First-principles data

[optB86b-vdW on r2SCAN geometries] Ta2N [P-31m], Fe migration by the interstitial mechanism (remark: not checked against measurements): migration barrier (within the (001) plane) = 1.55 eV, upper bound on the migration barrier (in all three dimensions) = 2.07 eV, solution energy at the highest saddle (against bulk Fe) = 5.61 eV
[r2SCAN-D4/SMD//B3LYP-D4] the aqueous cleavage of the Ti-N bond of Ti(OH)3-NHTi(OH)3 (a cluster model of the oxidised surface of a nitride of Ti) by H2O2 (keeping its O-O bond), 3 further explicit waters, etchant at 1 mol/L, a path on which the metal first binds the new group (remark: this method missed its lab check; includes the metal's uptake of water; the metal may hold too few waters; forms with a further bridge, which can be much lower, were left out): Gibbs energy of the fourth transition state relative to the separated reactants (Ti-N breaks and H transfer, 25 °C) = -53.4 kJ/mol, Gibbs energy of the product complex relative to the separated reactants (25 °C) = -141.7 kJ/mol
[LDA on r2SCAN+rVV10 geometries] unsupported 8-cation-layer (011) slab cleaved from ferroelectric o-ZrO₂ (Pca21), polarization along c, fluorine substituted for oxygen 2:1 on both surfaces, 3 O replaced per surface per 38 Å² cell (remark: not checked against measurements; includes the effect of the field from its faces' net charge; the bare film is only metastable): energy change from the bare film (per O replaced by 2 F, taking up HF and giving off H2O, negative if favorable) = -2.126 eV
[r2SCAN+rVV10] sixfold-coordinated site on the α-AlF₃ (01-12) surface, reaction Al* + F* + CH4(g) → Al(CH3)* + HF(g) at a top Al atom (originally bonded to 6 F), periodic surface cell, 1.92 nm² in area (remark: not checked against measurements): reaction energy of the ligand's uptake = 2.17 eV